Computed values

r²SCAN with the gap of HSE06, with independent particles gives orthorhombic strontium hafnate (Pnma) an imaginary refractive index k of the film at 193 nm of 0.23 and a n (film, λ = 193 nm) of 2.64.
HSE06 hybrid DFT predicts that rhombohedral InAl(BO₃)₂ (R3̄) has a calculated VBM–CBM gap of 6.0 eV.
HSE06 hybrid DFT predicts that chalcopyrite cadmium silicon arsenide has a HSE06 lattice thermal conductivity in the a direction at 300 K from the phonon BTE of 8.77 W m⁻¹ K⁻¹, a lattice thermal conductivity along the b axis at 300 K from the Boltzmann transport equation with HSE06 of 8.77 W m⁻¹ K⁻¹, a κL along c at 300 K (HSE06, phonon BTE) of 7.87 W m⁻¹ K⁻¹, a thermal-conductivity-weighted median phonon mean free path at 300 K from HSE06 BTE calculations of 269.4 nm, an average isotopically pure lattice thermal conductivity at 300 K (BTE, HSE06) of 8.60 W m⁻¹ K⁻¹ and a four-phonon scattering fraction for heat-carrying phonons at 300 K (BTE, HSE06) of 12.9 %.
r²SCAN+rVV10 gives tetragonal CdClF (P4/nmm) an electron density-of-states effective mass of 0.27 m_0, a DOS effective mass md* for holes of 5.37 m_0, a closest approach in energy of the next band to the lowest conduction band in the vicinity of the CBM of 1.58 eV, a lightest principal electron mass of 0.26 m_0, an effective electron mass mn* in the direction of largest mass of 0.33 m_0 and an absolute CBM offset between spin channels of 0.00 eV.
r²SCAN+rVV10 predicts that orthorhombic Nd₄ZnTe₃ (Cmmm) has a bulk elastic modulus of 60 GPa.
HSE06 hybrid DFT gives Ca2FeN2 (C2/m) a calculated VBM–CBM gap of 1.4 eV.
r2SCAN meta-GGA predicts that trigonal Ga₄V₂O₉ (P3̄c1) has a volume per atom of 10 Å^3/atom.
r2SCAN meta-GGA gives cubic calcium scandate (Fd3̄m) a bulk elastic modulus of 145 GPa.